Simulation summary

r2SCAN+rVV10 run on amorphous hydrogenated silicon-rich nitride (SiN:H) with 13 atomic percent hydrogen (simulation cell Si52N56H16), reaction Si-H + HBr → Si-Br + H2 of one molecule with one Si-H bond, at one 1.5 Å bond picked for a low transition state and for a low product, with the attacked Si bonded to 1 H, 2 N and 1 Si, and the leaving H to 1 Si, with the molecule beside it, before it reacts (remark: the glass is a bond-switching model) finished: distance from the attacked Si to the leaving H = 1.54 Å, distance from the attacked Si to the molecule's Br = 3.76 Å, distance from the molecule's Br to the transferred H = 1.52 Å, distance from the leaving H to the transferred H = 1.15 Å
r2SCAN+rVV10 run on a-SiC:H (42 at.% H, Si40C44H60), reaction Si-H + CH3OH → Si-OCH3 + H2 of one molecule with one Si-H bond, at one 1.48 Å bond picked as typical, with the attacked Si bonded to 1 H, 1 C and 2 Si, and the leaving H to 1 Si, with the molecule beside it, before it reacts (remark: the glass is a bond-switching model) finished: distance from the attacked Si to the leaving H = 1.49 Å, distance from the attacked Si to the molecule's O = 4.06 Å, distance from the molecule's O to the transferred H = 0.97 Å, distance from the leaving H to the transferred H = 2.59 Å